First-principles data

At the HSE level, near-interfacial nitrogen vacancy in the Si3N4/GaN(1-100) system (2.5 Å into the amorphous Si3N4 from interface 2, at a site bonded to 3 Si) (remark: one site in one model; a metastable level; not converged with the cell's size; this method missed its lab check) shows a vertical charge transition level above the GaN VBM (charge +3 → +2) of 2.95 eV, an E_relax after vertical transition (+3 → +2) of 1.40 eV and a configuration coordinate displacement ΔQ for the +3/+2 transition of 3.5 amu^½ Å.
At the r2SCAN+rVV10 level, one triplet O2 molecule in a-TiSi2O6 (at one cell's lowest site, centred 2.97 Å from the nearest atom of the undisturbed glass, closest contact O to O 2.94 Å, at rest) (remark: a learned potential made the glass; the search can miss sites where the gas takes an electron or reacts) shows a maximum guest harmonic frequency in the frozen-host approximation of 1630 1/cm, a harmonic vibrational frequency of the guest's 2nd highest mode with the glass atoms frozen of 130 1/cm, a harmonic wavenumber ν̃ of the 3rd highest guest mode in a rigid glass matrix of 80 1/cm, a 4th highest harmonic normal-mode frequency of the gas species with the glass network fixed of 70 1/cm, a 5th highest harmonic normal-mode frequency of the gas species with the glass network fixed of 60 1/cm and a 6th highest harmonic normal-mode frequency of the gas species with the glass network fixed of 40 1/cm.
At the optB86b-vdW on r2SCAN geometries level, Zn migration by the vacancy mechanism in HfC (Fm-3m) (on Hf's site, paired with a vacancy of Hf) (remark: not checked against measurements; activation energies built on it missed their lab check) shows a barrier to long-range 3D migration of 5.42 eV and a peak energy of the highest impurity–vacancy exchange step, measured from the most strongly bound impurity–vacancy pair of 2.59 eV.
At the ωB97X-D3(BJ) level, gaseous MoCl5(OSiMe3)⁺ (doublet, cation of: pentachloro(trimethylsiloxo)molybdenum) (remark: the ion is at best metastable) shows a maximum Cl-Mo-O angle of 157 deg.
According to r²SCAN, a defect pair of a hydrogen interstitial defect and a hydrogen interstitial defect in zinc blende SiC (3C polytype, charge 0, Cs symmetry, atom: the defect's H nearest to C, with 1 C and 1 Si as neighbours) has an on-site force constant along the stiffest axis (all other atoms fixed) of 37.3 eV/Å², a second-largest eigenvalue of the single-atom Hessian (all other atoms frozen) of 0.82 eV/Å², an on-site IFC (softest axis, other atoms fixed) of 0.70 eV/Å² and a H − D isotopic difference in harmonic zero-point vibrational energy (ZPVE) of 70 meV.
At the rev-vdW-DF2 level, AlHI2* on Al/Cu-terminated θ-CuAl2(101) shows a ΔE_ZPE,ads of 0.01 eV, a sum of net atomic Bader charges over the adsorbate of -0.22 e, a ΔΦ upon adsorption (1 adsorbate per 1.41 nm²) of 0.12 eV and a maximum harmonic vibrational wavenumber of the adsorbate of 1855 1/cm.
According to r²SCAN, a defect pair of a tellurium substitutional on arsenic and a vacancy on the arsenic sublattice in ZB GaAs (charge +2) (remark: such values missed their lab check, which had only other elements; one k-point can split like atoms by about 0.3 eV) has an initial-state chemical shift of the gallium 2p binding energy for one atom 1.6 Å from the centre of the defect, referenced to the perfect lattice of 0.97 eV, a mean initial-state Ga 2p binding energy shift of 2 atoms at 3.4 Å from the defect centre, relative to the pristine crystal of 0.62 eV, a mean initial-state Ga 2p binding energy shift of 2 atoms at 3.5 Å from the defect centre, relative to the pristine crystal of 1.06 eV, an initial-state chemical shift of the gallium 2p binding energy for one atom 3.8 Å from the centre of the defect, referenced to the perfect lattice of 0.80 eV and an initial-state chemical shift of the gallium 2p binding energy for one atom 4.5 Å from the centre of the defect, referenced to the perfect lattice of 0.66 eV.
According to RPBE//rev-vdW-DF2, Hf(cyclo[CCHCHCHCH])Cp(NH) adsorbed on Hf/N-terminated HfN(100) (remark: the same calculation in rev-vdW-DF2 missed its lab check) has a formation energy w.r.t. Hf(s) + CH4(g) + NH3(g) + H2(g) of 10.13 eV.
According to r²SCAN, Er-doped antipolar orthorhombic Pbca ZrO2 with 6.25% Er on the cation sites and 1.56% charge-compensating O vacancies on the O sites (clamped to the polar phase's (111) plane at 0% biaxial strain, in its own lowest orientation, one quasi-random Zr30Er2O63 cell) (remark: not checked against measurements) has a relative energy with respect to the ferroelectric Pca2_1 film of -5.6 meV per formula unit.
At the r²SCAN level, an O atom (bonded to 3 In and 1 Ga; 3.07 Å from the defect) at an O vacancy holding one H (charge -1; as H on metal; the missing O was bonded to 3 In; nearest metals In at 1.9 Å, In at 2.0 Å, In at 2.4 Å, In at 3.0 Å and Ga at 3.5 Å) in a-InGaZnO (In:Ga:Zn = 3:2:1) (remark: not checked against measurements; a learned potential made the glass; metals trap two of the electrons, and in HSE06 such forms are almost never as stable as charge +1; without the cell's charged background, about 0.2 eV higher per unit of positive charge; with the core hole its sign may differ) shows an O 1s BE shift (initial state only) vs. mean O BE of the defect-free film of -0.12 eV and an initial-state chemical shift of the O 1s XPS binding energy from the same atom's defect-free value of -0.12 eV.
According to r2SCAN+rVV10 on rev-vdW-DF2 geometries, an ordered monolayer of C6H6O (R-OH → RO* + ½ H2, R = phenyl) on clean Ru(0001) (4.54 molecules per nm², 2 per cell) (remark: this kind of calculation missed its lab check; such changes were mostly too negative) has a work function shift ΔΦ on coating of -1.29 eV.
According to GGA-PBEsol, polar orthorhombic (Pca21) HfO2 with Lu on 6.25% of the cation sites and compensating vacancies on 1.56% of the O sites ((111) film at +2% biaxial strain, one quasi-random Hf30Lu2O63 cell, uniform polarization reversal with the polar and spacer layers swapping roles) (remark: not checked against measurements) has an energy of the polarization-reversed state with respect to the starting state, for a fixed dopant arrangement of 6.8 meV per formula unit and a Ps = ΔP/2 along the c axis of 44.0 μC cm⁻².
According to HSE, N on O's site in amorphous InGaZnO4 (cooled at 270 K/ps) (at an O site originally bonded to Ga at 1.87 Å, Ga at 1.92 Å, In at 2.18 Å, Zn at 2.22 Å) (remark: a learned potential made the glass; not checked against measurements, and a related check on crystals missed; one site in one model; may include the glass's own relaxation; includes a lasting rearrangement of the glass) has a (+/-) transition level above the valence band of 1.55 eV.
At the r²SCAN level, La on Hf's site near the interface of amorphous HfO2 on amorphous InGaZn4O7 (0.8 Å into the amorphous HfO2 from interface 1, at a site bonded to 5 O) (remark: one site in one model; a metastable level in HSE06; the same calculation in HSE06 missed its lab check) shows a 0/-1 trap level above the valence band edge of amorphous InGaZn4O7 of 0.44 eV.
According to ωB97M-V//ωB97X-D3(BJ), the gas-phase abstraction Ru(MeCp)2 + O → Ru(cyclo[C(CH2)CHCHCHCH])(MeCp) + OH (remark: this method missed its lab check on transition metals' reaction enthalpies) has a H(products) − H(reactants) at 298 K of -39.6 kJ/mol, a Gibbs free energy of reaction at 100 °C and 1 bar of -51.2 kJ/mol, a Gibbs free energy of reaction at 200 °C and 1 bar of -54.5 kJ/mol, a Gibbs free energy of reaction at 300 °C and 1 bar of -58.0 kJ/mol and a Gibbs free energy of reaction at 400 °C and 1 bar of -61.5 kJ/mol.
At the r2SCAN+rVV10 level, the ligand transfer F* + In(CH3)3 → CH3* + InF(CH3)2, which hands CH3 to a top Si atom (originally bonded to 3 O and 1 F) on amorphous SiO2 surface with an F coverage of 4.1 nm⁻² (1.45 nm² cell) (remark: not checked against measurements; one patch of a glass that a learned potential made; the surface is metastable, as it has a lower form) shows an initial-state adsorption energy E_ads (negative values indicate binding) of -0.71 eV, a ΔE_rxn (separated reactants → separated products) of 0.09 eV, an energy of the adsorbed products relative to the separated reactants, before desorption of -0.69 eV and a product desorption energy of 0.79 eV.